formula, symmetry, method, result
monoclinic La₈RhAg₂, C2/m, r²SCAN, plasma frequency 2.18 eV; rms Fermi velocity 2.38 ×10⁵ m/s; resistivity times mean free path 26.6 ×10⁻¹⁶ Ω m²; lowest plasma frequency 1.92 eV; highest plasma frequency 2.43 eV; resistivity times mean free path along best axis 22.5 ×10⁻¹⁶ Ω m²
Hf4Ti2Al3N3, C2/c, r²SCAN, plasma frequency 3.19 eV; rms Fermi velocity 3.97 ×10⁵ m/s; resistivity times mean free path 20.6 ×10⁻¹⁶ Ω m²; lowest plasma frequency 2.58 eV; highest plasma frequency 3.48 eV; resistivity times mean free path along best axis 18.4 ×10⁻¹⁶ Ω m²
monoclinic Sr₈RhPdAu₂, P2/m, r²SCAN, plasma frequency 2.16 eV; rms Fermi velocity 3.31 ×10⁵ m/s; resistivity times mean free path 38.7 ×10⁻¹⁶ Ω m²; lowest plasma frequency 1.89 eV; highest plasma frequency 2.53 eV; resistivity times mean free path along best axis 28.1 ×10⁻¹⁶ Ω m²
SrCaCuSi3, Fmmm, r²SCAN, plasma frequency 1.82 eV; rms Fermi velocity 4.63 ×10⁵ m/s; resistivity times mean free path 70.0 ×10⁻¹⁶ Ω m²; lowest plasma frequency 1.41 eV; highest plasma frequency 2.27 eV; resistivity times mean free path along best axis 46.4 ×10⁻¹⁶ Ω m²
tetragonal NiRuIr₂, P4/mmm, r²SCAN, plasma frequency 7.32 eV; rms Fermi velocity 4.72 ×10⁵ m/s; resistivity times mean free path 4.95 ×10⁻¹⁶ Ω m²; lowest plasma frequency 6.51 eV; highest plasma frequency 7.70 eV; resistivity times mean free path along best axis 4.45 ×10⁻¹⁶ Ω m²
monoclinic Ba₃Cu₂P₄, C2/m, r²SCAN, plasma frequency 2.70 eV; rms Fermi velocity 4.18 ×10⁵ m/s; resistivity times mean free path 32.4 ×10⁻¹⁶ Ω m²; lowest plasma frequency 1.09 eV; highest plasma frequency 3.61 eV; resistivity times mean free path along best axis 21.2 ×10⁻¹⁶ Ω m²
Pt2HfGa, Fm-3m, r²SCAN, plasma frequency 6.22 eV; rms Fermi velocity 7.20 ×10⁵ m/s; resistivity times mean free path 9.37 ×10⁻¹⁶ Ω m²
MgRh6Bi4, P-6m2, r²SCAN, plasma frequency 2.66 eV; rms Fermi velocity 3.02 ×10⁵ m/s; resistivity times mean free path 23.1 ×10⁻¹⁶ Ω m²; lowest plasma frequency 2.57 eV; highest plasma frequency 2.84 eV; resistivity times mean free path along best axis 20.6 ×10⁻¹⁶ Ω m²
trigonal MgIrZnSi, P3̄m1, r²SCAN, plasma frequency 5.40 eV; rms Fermi velocity 10.3 ×10⁵ m/s; resistivity times mean free path 18.2 ×10⁻¹⁶ Ω m²; lowest plasma frequency 0.89 eV; highest plasma frequency 6.58 eV; resistivity times mean free path along best axis 12.2 ×10⁻¹⁶ Ω m²
Sr2Ru2GeSi, P4mm, r²SCAN, plasma frequency 1.45 eV; rms Fermi velocity 2.75 ×10⁵ m/s; resistivity times mean free path 67.6 ×10⁻¹⁶ Ω m²; lowest plasma frequency 1.07 eV; highest plasma frequency 1.61 eV; resistivity times mean free path along best axis 55.4 ×10⁻¹⁶ Ω m²
hexagonal CaPdPt₃B, P6/mmm, r²SCAN, plasma frequency 4.32 eV; rms Fermi velocity 5.29 ×10⁵ m/s; resistivity times mean free path 15.3 ×10⁻¹⁶ Ω m²; lowest plasma frequency 4.31 eV; highest plasma frequency 4.35 eV; resistivity times mean free path along best axis 15.2 ×10⁻¹⁶ Ω m²
La4CoRu, P21/c, r²SCAN, plasma frequency 2.13 eV; rms Fermi velocity 2.90 ×10⁵ m/s; resistivity times mean free path 33.5 ×10⁻¹⁶ Ω m²; lowest plasma frequency 1.66 eV; highest plasma frequency 2.81 eV; resistivity times mean free path along best axis 20.2 ×10⁻¹⁶ Ω m²
tetragonal Sc₂MoNi₉, P4/mmm, r²SCAN, plasma frequency 2.06 eV; rms Fermi velocity 2.49 ×10⁵ m/s; resistivity times mean free path 37.5 ×10⁻¹⁶ Ω m²; lowest plasma frequency 1.00 eV; highest plasma frequency 2.43 eV; resistivity times mean free path along best axis 26.6 ×10⁻¹⁶ Ω m²
Zr2NiSi2, C2/m, r²SCAN, plasma frequency 2.79 eV; rms Fermi velocity 2.65 ×10⁵ m/s; resistivity times mean free path 19.7 ×10⁻¹⁶ Ω m²; lowest plasma frequency 2.59 eV; highest plasma frequency 3.12 eV; resistivity times mean free path along best axis 17.0 ×10⁻¹⁶ Ω m²
rhombohedral Sc₄PdInAl₂, R3̄m, r²SCAN, plasma frequency 3.20 eV; rms Fermi velocity 4.00 ×10⁵ m/s; resistivity times mean free path 20.6 ×10⁻¹⁶ Ω m²; lowest plasma frequency 3.11 eV; highest plasma frequency 3.24 eV; resistivity times mean free path along best axis 19.8 ×10⁻¹⁶ Ω m²
tetragonal Fe₂Pd₉Au, P4/mmm, r²SCAN, plasma frequency 4.83 eV; rms Fermi velocity 4.50 ×10⁵ m/s; resistivity times mean free path 12.5 ×10⁻¹⁶ Ω m²; lowest plasma frequency 4.46 eV; highest plasma frequency 5.00 eV; resistivity times mean free path along best axis 11.0 ×10⁻¹⁶ Ω m²